Computed values

We ran r²SCAN on BaMg5Si2 (Immm) and found that its ⟨V_Bader⟩(Ba) is 29.9 Å^3, its ⟨V_Bader⟩(Mg) is 11.4 Å^3 and its ⟨V_Bader⟩(Si) is 48.7 Å^3.
When LiMnCl4 (P-1) is calculated with HSE, the largest magnitude of the magnetisation integrated over one Mn-centred atomic sphere is 3.74 μB.
We ran r²SCAN on Ba3Bi2MgO9 (P-3m1) and found that its ⟨V_Bader⟩(Ba) is 22.5 Å^3, its ⟨V_Bader⟩(Bi) is 12.0 Å^3, its ⟨V_Bader⟩(Mg) is 4.7 Å^3 and its ⟨V_Bader⟩(O) is 13.9 Å^3.
We ran r²SCAN on Hf3Cu2Zn3 (P-62m) and found that its Fermi-level density of states is 0.78 per eV per atom.
We ran r²SCAN on Sc6C2SeS3 (C2/m) and found that its imaginary dielectric function ε_2 (interband only) at 3 eV is 6.3 and its imaginary dielectric function ε_2 (interband only) at 5 eV is 8.1.
When KCe2PaO6(O2) (P2/m) is calculated with HSE, the calculated energy band gap is 2.9 eV.
We ran r²SCAN on La2MgNbO6 (R-3) and found that its mean atomic volume is 13 A^3/atom.
When CoAl2 (Fd-3m) is calculated with r²SCAN, the Fermi-level density of states is 0.50 per eV per atom.
When TiCu2Zn3 (P63/mmc) is calculated with r²SCAN, the Fermi-level density of states is 0.42 per eV per atom.
When Cs3NdCr3O12 (C2/c) is calculated with r²SCAN, the electron mass parallel to the c-axis is 35 m_0 and the m_e* along b is 39 m_0.
We ran HSE on CdH2SBr2 (Cmc21) and found that its calculated smallest direct gap is 4.16 eV and its calculated fundamental gap including spin–orbit effects is 3.88 eV.
When SmMoO4 (C2/c) is calculated with r²SCAN+U, the net non-4f magnetic moment is 0.00 μB per formula unit.
We ran r²SCAN on ScZrCoZn (P4mm) and found that its closest Zr–Co contact distance is 2.75 Å, its closest Sc–Co contact distance is 2.79 Å and its closest Sc–Zn contact distance is 2.87 Å.
We ran r²SCAN on ScMnSn (P-62m) and found that its Mn-site μ_spin magnitude (incl. SOC) is 3.80 μB.
When hafnium indium carbide (R3m) is calculated with r²SCAN, the plasma energy is 3.96 eV, the rms band velocity at the Fermi level is 7.20 ×10⁵ m/s, the ρ_0λ product is 23.2 ×10⁻¹⁶ Ω m², the minimum plasma energy ħω_p is 1.37 eV, the largest intraband plasma frequency is 4.75 eV and the ρ × λ (best axis) is 16.1 ×10⁻¹⁶ Ω m².
We ran r²SCAN on BaPtSi2 (R-3m) and found that its average QTAIM charge of Ba is 1.21 e, its average QTAIM charge of Pt is -1.74 e and its average QTAIM charge of Si is 0.26 e.
When NbMn4Ga (F-43m) is calculated with r²SCAN, the C_abs/V of a small sphere in water (400–700 nm) is 11 μm²/μm³ and the C_abs/V of a small sphere in water (700–1350 nm) is 3.0 μm²/μm³.
We ran r²SCAN on MgAu4Zn2Al (R-3m) (remark: metallic, and in good metals electrons carry most of the heat) and found that its Pugh ratio (K/G) is 5.11, its longitudinal speed of sound is 3.48 km s⁻¹, its transverse acoustic velocity is 1.37 km s⁻¹, its average sound speed v_avg is 1.55 km s⁻¹, its characteristic Debye temperature Θ is 183 K and its minimum lattice thermal conductivity is 0.54 W/mK.
We ran r²SCAN on La2Fe2Ni15 (R-3m) and found that its calculated energy band gap is 0.0 eV.
When PuTiF7 (P21) is calculated with r²SCAN+U, the closest Ti–F contact distance is 1.85 Å and the closest Pu–F contact distance is 2.28 Å.
When Cr3Mn3P2 (C2) is calculated with r²SCAN, the mean atomic volume is 13 A^3/atom.
We ran r²SCAN on Mn3Sn2Ge (P6/mmm) and found that its Mn 3d partial density of states at the Fermi level per eV per Mn atom is 0.52, its Sn 5s partial density of states at the Fermi level per eV per Sn atom is 0.011, its Sn 5p partial density of states at the Fermi level per eV per Sn atom is 0.20, its Ge 4s partial density of states at the Fermi level per eV per Ge atom is 0.041 and its Ge 4p partial density of states at the Fermi level per eV per Ge atom is 0.12.
We ran r²SCAN on Y6Ni2Sb (Immm) and found that its Y 4d partial density of states at the Fermi level per eV per Y atom is 0.88, its Ni 3d partial density of states at the Fermi level per eV per Ni atom is 0.38, its Sb 5s partial density of states at the Fermi level per eV per Sb atom is 0.039 and its Sb 5p partial density of states at the Fermi level per eV per Sb atom is 0.18.
When Sr4Pd3Ge (Pmm2) is calculated with r²SCAN, the Fermi-level density of states is 0.47 per eV per atom.